Simulation summary

compound & space group & system & theory & remark & result \\
\hline
TaRu$_{5}$Si$_{4}$ (110) & P4/mmm & 4.1 Å film & vdW-DF-C09 & doubtful: it includes the strain energy of another functional's geometry & specific surface energy 2.6 J/m² \\
NaBC (11$\bar{2}$0) & P6$_{3}$/mmc & 4.2 Å film & optB88-vdW & - & calculated band gap 0.6 eV \\
CsLiZrF$_{6}$ & P312 & - & DFT-r2SCAN & - & hole effective mass (harmonic mean over directions) 2.394 m0 \\
Al$_{2}$B$_{3}$As$_{3}$Sb$_{2}$ & C2 & Sn replacing Al (Sn$_{Al}$) (site 2 of 2), 1 in 10 & DFT-HSE06 & - & substitution energy 2.1 eV \\
Ti4GaN2 & Cmcm & O substituting for N, 25% O & OFR2 & - & DOS near E$_{F}$ (about ±0.4 eV) 0.510 states/eV per atom \\
HfPtPd$_{2}$ & Cmcm & neutral vacancy on the Hf sublattice (V$_{Hf}$), 32-atom cell & HSE12 & doubtful: the average over energy may be far from the value at the Fermi level itself, and can even change the other way & DOS near E$_{F}$ (about ±0.4 eV) 0.218 states/eV per atom \\
rhombohedral antimony(III) telluride & - & Nb replacing Sb (Nb$_{Sb}$), 1 in 14 & TM & - & M$_{tot}$ per cell 1.999 μ_B; largest local spin magnetic moment μ$_{spin}$ 1.260 μ_B \\
SnSb$_{3}$Te$_{6}$ & Cm & isolated sheet, 2 layers & r²SCAN+D3(BJ) & - & average nearest-neighbour interatomic distance 3.005 Å; distance between the outermost atomic planes 17.69 Å; average interlayer distance d 10.30 Å \\
Mg$_{3}$Cd$_{3}$Se$_{4}$Te$_{2}$ & P1 & neutral vacancy on the Mg sublattice (V$_{Mg}$) (site 1 of 3), 24-atom cell, from the pure elements & DFT-PBEsol & doubtful & E$_{f}$ 4.3 eV \\
Mg$_{3}$Y$_{3}$Rh$_{2}$Zn & P31m & Hf replacing Y (Hf$_{Y}$), 1 in 9 & DFT-HSE06 & - & DOS near E$_{F}$ (about ±0.4 eV) 0.553 states/eV per atom \\
K$_{3}$LaBr$_{6}$ (11$\bar{2}$0) & R$\bar{3}$ & 12.4 Å film & rev-vdW-DF2 & doubtful: it includes the strain energy of another functional's geometry & specific surface energy 0.3 J/m² \\
Cd$_{3}$STe$_{2}$ & P3m1 & - & DFT-HSE06 & - & calculated band gap 1.0 eV \\
TaNbCo3Cu & R3m & W substituting for Ta, 1 in 4 & vdW-DF3-opt1 & - & DOS near E$_{F}$ (about ±0.4 eV) 1.347 states/eV per atom \\
Ca$_{6}$NiSb$_{2}$ & P$\bar{6}$2m & Pb replacing Sb (Pb$_{Sb}$), 1 in 12 & DFT-r2SCAN & - & cell parameter a 8.305 Å; c 4.476 Å; average distance from the dopant site to its 9 nearest neighbors 3.316 Å; relative change in mean atomic volume 0.285 % \\
Ta$_{3}$HfO$_{8}$ & Pmmm & - & SevenNet-0 (machine-learned potential) & - & formation energy from the elements -2.8 eV atom⁻¹ \\
Pd$_{2}$NiZn & Fm$\bar{3}$m & Au replacing Pd (Au$_{Pd}$), 1 in 16 & DFT-r2SCAN & doubtful: the cells may be in different spin or electronic states, so their differences needn't come from the stated change & substitution energy 0.3 eV \\